Simulation summary

cubic ruthenium aluminide (space group Pm3̄m, cubic), boron atoms inserted at random interstitial positions, 6.1 defects per 100 lattice sites | PBEsol | typical distance from B to the nearest B: 3.65 Å | typical distance from B to the nearest Al: 2.00 Å | typical distance from B to the nearest Ru: 2.04 Å | typical distance from Al to the nearest Al: 2.92 Å | typical distance from Al to the nearest Ru: 2.55 Å | typical distance from Ru to the nearest Ru: 2.90 Å